Simulation summary

According to r²SCAN+rVV10, HfCl4 adsorbed on a full inhibitor layer of aniline (bound by aniline + NH2* → C6H6N* + NH3; 3.8 per nm²), less one molecule per cell, on monoclinic HfO2(001) after amination to coverages of 3.8 nm⁻² bridging NH2 and 3.8 nm⁻² bridging OH (supercell area of 1.06 nm²) (remark: not checked against measurements; the slab has a lower form) has a molecular adsorption energy (negative if bound) of -1.96 eV.
At the transition-state theory on rev-vdW-DF2//r²SCAN+rVV10 level, MoCl5 adsorbed on a full inhibitor layer of CF3C2H4SH (bound by CF3C2H4SH → C3H4SF3* + ½ H2; 6.1 per nm²), less one molecule per cell, on bare W(110) (1.48 nm² cell, gas at 10 Pa) (remark: not checked against measurements; it binds more strongly between the inhibitors; the reference layer relaxed to a lower form; with estimated vibrations) shows a log10 of the equilibrium fractional coverage by the intact molecule, ignoring reactions (400 °C) of -10.7.
According to transition-state theory on ωB97M-V//r²SCAN+rVV10, bis(ethylcyclopentadienyl)ruthenium adsorbed on Si0.5Ge0.5(100) with OH on each dimer's Si and H on its Ge, on alternate sides of the row (1.22 nm² supercell, gas pressure 10 Pa) (remark: not checked against measurements; one random arrangement of the alloy) has a log10 of the equilibrium fractional coverage by the intact molecule, ignoring reactions (250 °C) of -4.3.
At the transition-state theory on r²SCAN+rVV10 level, the reaction CoCp2 → Co(C5H5)* + C5H5* (CoCp2 = bis(cyclopentadienyl)cobalt) at a full inhibitor layer of bis(dimethylamino)dimethylsilane (bound by SiMe2(NMe2)2 → SiC6H17N2* + ½ H2; 1.9 per nm²) on bare Ru(0001) (1.57 nm² cell, gas at 10 Pa) (remark: not checked against measurements; from a constrained structure, not a true saddle; the inhibitors move aside, over an unknown barrier; the product can fall back, so it assumes a further step that takes 1 s; with estimated vibrations) shows a log10 of the net rate per site in s⁻¹, ignoring competing reactions (150 °C) of -12.3, a log10 of the net rate per site in s⁻¹, ignoring competing reactions (250 °C) of -12.8 and a log10 of the net rate per site in s⁻¹, ignoring competing reactions (350 °C) of -13.1.
At the transition-state theory on optB88-vdW//r²SCAN+rVV10 level, tetrakis(dimethylamido)hafnium adsorbed on a full inhibitor layer of benzoic acid (bound by PhCOOH + NH2* → C7H5O2* + NH3; 4.3 per nm²) on amorphous Si3N4, surface groups: 4.3 NH2/nm² + 4.3 NH/nm² (supercell area of 1.16 nm²) (remark: not checked against measurements; one patch of a glass that a learned potential made; the slab has a lower form; with estimated vibrations) shows a Arrhenius activation energy of molecular desorption (250 °C) of 0.89 eV, a log10 of the rate constant of molecular desorption in s⁻¹ (150 °C) of 8.5, a log10 of the rate constant of molecular desorption in s⁻¹ (250 °C) of 10.5 and a log10 of the rate constant of molecular desorption in s⁻¹ (350 °C) of 11.9.
At the rev-vdW-DF2//r²SCAN+rVV10 level, the reaction Mo(CO)6 → Mo(CO)5* + CO* at a full inhibitor layer of octylphosphonic acid (bound by OctPO3H2 → PC8H18O3* + ½ H2; 5.9 per nm²), less one molecule per cell, on bare Mo(110) (1.54 nm² cell) (remark: not checked against measurements; other bonds change too; the inhibitors move aside, over an unknown barrier; the reference layer relaxed to a lower form; the top may be a constrained point on the way into the layer) shows a transition-state energy (relative to the separated reactants) of 4.10 eV and a shift of the transition-state energy by the inhibitor (inhibited less uninhibited surface, each at its best site) of 8.73 eV.
According to r²SCAN+rVV10, the reaction [C4H9S]* + CoCp(CO)2 → [C4H9S]Co(C5H5)(CO)* + CO (CoCp(CO)2 = dicarbonyl(cyclopentadienyl)cobalt) at a full inhibitor layer of butanethiol (bound by BuSH → C4H9S* + ½ H2; 6.1 per nm²), less one molecule per cell, on clean Cu(111) (supercell area of 1.48 nm²) (remark: not checked against measurements) has a reaction energy (from the separated reactants to the adsorbed products) of 0.96 eV and a reaction energy (from the separated reactants to the separated products) of 1.36 eV.
According to transition-state theory on r²SCAN+rVV10, the reaction Hf(NMe2)4 → C8H23HfN4* + H* (by C-H scission, on the surface's metal atoms; Hf(NMe2)4 = tetrakis(dimethylamido)hafnium) at a full inhibitor layer of ethanol (bound by EtOH → C2H5O* + ½ H2; 7.8 per nm²), less one molecule per cell, on pristine cubic TaN(100), distorted (1.54 nm² supercell, gas pressure 10 Pa) (remark: not checked against measurements; the ideal slab's distortion is peculiar to this cell; with estimated vibrations) has a log10 of the reaction probability per collision (250 °C) of -29.7.
At the r²SCAN+rVV10 level, the reaction Ru(PhEt)* + H2 → Ru(H2)* + PhEt on amorphous MoO3 with 4.1 OH per nm² (a model of molybdenum's native oxide), carrying the product of Ru(PhEt)(Et-chd) → Ru(PhEt)* + Et-chd (1.46 nm² cell) (remark: not checked against measurements; a structure isn't fully relaxed; its electronic state is in doubt; one patch of a glass that a learned potential made; the precursor's own reaction is doubtful) shows a reaction energy (from the separated reactants to the separated products) of 1.29 eV.
According to rev-vdW-DF2//r²SCAN+rVV10, Mo(CO)6 adsorbed on a full inhibitor layer of 2,2,6,6-tetramethyl-3,5-heptanedione (enol) (bound by Hthd → C11H19O2* + ½ H2; 1.7 per nm²) on bare TiN(100) surface (supercell area of 1.78 nm²) (remark: not checked against measurements; its electronic state is in doubt) has a molecular adsorption energy (negative if bound) of -0.40 eV.
At the r²SCAN+rVV10 level, the reaction RuCp2 → Ru(C5H5)* + C5H5* (opening one of the surface's Si-O bonds; RuCp2 = bis(cyclopentadienyl)ruthenium) on dried amorphous SiO2, with strained, exposed Si and 1.4 free OH per nm² (1.45 nm² cell) (remark: not checked against measurements; one patch of a glass that a learned potential made; the slab has a lower form) shows a reaction energy (from the separated reactants to the adsorbed products) of 0.00 eV.
According to r²SCAN+rVV10, the reaction O-[C6H11]* + Hf(NMe2)4 → O-Hf(NMe2)3* + [C6H11]NMe2* (Hf(NMe2)4 = tetrakis(dimethylamido)hafnium) at a full inhibitor layer of 3-hexyne (bound by hexyne + H* → C6H11*; 2.8 per nm²), less one molecule per cell, on Co native oxide surface model: wurtzite CoO(0001), 5.7 OH/nm², all bridging (supercell area of 1.40 nm²) (remark: not checked against measurements; an unconfirmed saddle) has a transition-state energy (relative to the separated reactants) of 0.38 eV and an activation barrier (from the adsorbed state) of 1.32 eV.
At the transition-state theory on ωB97M-V//r²SCAN+rVV10 level, the reaction O-H* + HfCl4 → O-HfCl3* + HCl at a full inhibitor layer of butanethiol (bound by BuSH + OH* → C4H9S* + H2O; 5.5 per nm²), less one molecule per cell, on (0001) facet of wurtzite-type ZnO bearing 5.6 bridging hydroxyl (OH) groups per square nanometer (1.44 nm² supercell, gas pressure 10 Pa) (remark: not checked against measurements; from a constrained structure, not a true saddle; the polar slab has an unscreened field; the top may be a constrained point on the way into the layer; with estimated vibrations) shows a log10 of the rate constant of the reaction from the adsorbed state in s⁻¹ (250 °C) of 5.7 and a log10 of the reaction probability per collision (250 °C) of -2.5.
At the rev-vdW-DF2//r²SCAN+rVV10 level, the reaction O-[C3H9Si]* + HfCl4 → O-HfCl3* + [C3H9Si]Cl at a full inhibitor layer of (dimethylamino)trimethylsilane (bound by SiMe3(NMe2) + H* → SiC3H9* + C2H7N; 3.4 per nm²) on 2×1 reconstruction of Si(100) with one OH and one H coadsorbed on each dimer and OH at the same end of every dimer in a row (supercell area of 1.18 nm²) (remark: not checked against measurements; from a constrained structure, not a true saddle) shows a transition-state energy (relative to the separated reactants) of 3.16 eV and an activation barrier (from the adsorbed state) of 3.44 eV.
At the transition-state theory on optB88-vdW//r²SCAN+rVV10 (no better than guessing on published processes) level, the initial uptake of dicarbonyl(methylcyclopentadienyl)(nitrosyl)molybdenum with no inhibitor on amorphous MoO3 surface (4.1 OH nm⁻²) representing the native oxide on Mo relative to the amorphous SiO2 surface (4.1 OH nm⁻²) (precursor gas at 10 Pa) (remark: r2SCAN+rVV10 missed its lab check on sticking probabilities; first steps on ideal surfaces, not a film's selectivity; one patch of a glass that a learned potential made; the slab has a lower form; this approach missed its lab check on selectivity; uptake on oxidised Mo is rough) shows a log10 of the uptake rate on oxidised Mo over that on SiO2 (250 °C) of 8.0 and a log10 of the uptake rate on oxidised Mo over that on SiO2 (350 °C) of 7.1.
At the transition-state theory on rev-vdW-DF2//r²SCAN+rVV10 level, the reaction O-H* + MoOCl4 → O-MoOCl3* + HCl on amorphous InGaZnO4 with 6.9 OH/nm² (1.16 nm² supercell, gas pressure 10 Pa) (remark: this method missed its lab check on sticking probabilities; a higher saddle may lie on the way; an unconfirmed saddle; from a constrained structure, not a true saddle; one patch of a glass that a learned potential made; the slab has a lower form; with estimated vibrations) shows a log10 of the reaction probability per collision (250 °C) of 0.0.